Computed values

IrPTe (Pbca, no. 61) by the RPA on two polymorphs (on r²SCAN's orbitals) => energy above the other polymorph in the random phase approximation 43 meV per atom